Simulation summary

[AMSET (on r2SCAN's bands)] tetragonal SiS2 (space group I41/a), wavelength: 248, thickness: 2000, diameter: 50, bias: 3, gap: HSE06, bands: semilocal: electron drift mobility in the photodiode = 39.7 cm²/(V s), mobility μ_p of holes in the photodiode material = 31.4 cm²/(V s)
[AMSET (on HSE06's bands)] rhombohedral In2Al3BiSb4 (space group R3m), wavelength: 940, thickness: 800, diameter: 10, bias: 2.8, gap: HSE06, bands: hse06: electron drift mobility in the photodiode = 4815.3 cm²/(V s), mobility μ_p of holes in the photodiode material = 1298.3 cm²/(V s)
[AMSET (on r2SCAN's bands)] InSiSe3 (space group P-31m), wavelength: 470, thickness: 400, diameter: 20, bias: 0.8, gap: HSE06, bands: semilocal: electron drift mobility in the photodiode = 266.1 cm²/(V s), mobility μ_p of holes in the photodiode material = 15.4 cm²/(V s)
[AMSET (on r2SCAN's bands)] orthorhombic HgZnAsBr (space group Pna21), wavelength: 355, thickness: 2000, diameter: 80, bias: 5, gap: HSE06, bands: semilocal: electron drift mobility in the photodiode = 58.6 cm²/(V s), mobility μ_p of holes in the photodiode material = 2.4 cm²/(V s)
[AMSET (on r2SCAN's bands)] monoclinic PdSiS3 (space group C2/m), wavelength: 443, thickness: 2000, diameter: 50, bias: 3, gap: HSE06, bands: semilocal: electron drift mobility in the photodiode = 298.8 cm²/(V s), mobility μ_p of holes in the photodiode material = 27.3 cm²/(V s)
[AMSET (on HSE06's bands)] CaPb4Te5 (space group C2/m), wavelength: 850, thickness: 600, diameter: 5, bias: 1.2, gap: HSE06, bands: hse06: electron drift mobility in the photodiode = 223.3 cm²/(V s), mobility μ_p of holes in the photodiode material = 263.7 cm²/(V s)
[AMSET (on r2SCAN's bands)] Bi12O17(CO3) (space group R3), wavelength: 248, thickness: 2000, diameter: 50, bias: 3, gap: HSE06, bands: semilocal: electron drift mobility in the photodiode = 9.8 cm²/(V s), mobility μ_p of holes in the photodiode material = 1.0 cm²/(V s)
[AMSET (on r2SCAN's bands)] orthorhombic Ga5P3Se3 (space group Pmm2), wavelength: 430, thickness: 400, diameter: 20, bias: 0.8, gap: HSE06, bands: semilocal: electron drift mobility in the photodiode = 331.6 cm²/(V s), mobility μ_p of holes in the photodiode material = 38.0 cm²/(V s)
[AMSET (on r2SCAN's bands)] triclinic Sr8Bi6PaSbO24 (space group P-1), wavelength: 580, thickness: 600, diameter: 10, bias: 0.5, gap: HSE06, bands: semilocal: electron drift mobility in the photodiode = 64.8 cm²/(V s), mobility μ_p of holes in the photodiode material = 11.2 cm²/(V s)
[AMSET (on r2SCAN's bands)] ilmenite-type TlSbO3 (space group R-3), wavelength: 355, thickness: 2000, diameter: 80, bias: 5, gap: HSE06, bands: semilocal: electron drift mobility in the photodiode = 4.2 cm²/(V s), mobility μ_p of holes in the photodiode material = 12.4 cm²/(V s)
[AMSET (on r2SCAN's bands)] rhombohedral KTmO2 (space group R-3m), wavelength: 213, thickness: 1200, diameter: 40, bias: 3, gap: HSE06, bands: semilocal: electron drift mobility in the photodiode = 36.4 cm²/(V s), mobility μ_p of holes in the photodiode material = 7.2 cm²/(V s)
[AMSET (on r2SCAN's bands)] monoclinic MoO3 (space group P21), wavelength: 355, thickness: 2000, diameter: 50, bias: 3, gap: HSE06, bands: semilocal: electron drift mobility in the photodiode = 56.3 cm²/(V s), mobility μ_p of holes in the photodiode material = 7.8 cm²/(V s)
[AMSET (on r2SCAN's bands)] InO(OH) (space group Pmn21), wavelength: 248, thickness: 2000, diameter: 50, bias: 3, gap: HSE06, bands: semilocal: electron drift mobility in the photodiode = 189.0 cm²/(V s), mobility μ_p of holes in the photodiode material = 3.3 cm²/(V s)
[AMSET (on r2SCAN's bands)] trigonal CaMgAl4C4 (space group P-3m1), wavelength: 405, thickness: 400, diameter: 20, bias: 0.8, gap: HSE06, bands: semilocal, shift: 0.2 (remark: with an input set by hand): electron drift mobility in the photodiode = 214.3 cm²/(V s), mobility μ_p of holes in the photodiode material = 73.9 cm²/(V s)
[a device simulation on DFT inputs] ThSb2O7 (space group Imma), wavelength: 248, thickness: 2000, diameter: 80, bias: 5, gap: HSE06, bands: semilocal, electron mobility: 65, hole mobility: 2.8 (remark: with an input set by hand): electron drift mobility in the photodiode = 65.0 cm²/(V s), mobility μ_p of holes in the photodiode material = 2.8 cm²/(V s)
[AMSET (on HSE06's bands)] Bi2SnS4 (space group R-3m): electron drift mobility in the photodiode = 156.2 cm²/(V s), mobility μ_p of holes in the photodiode material = 81.8 cm²/(V s)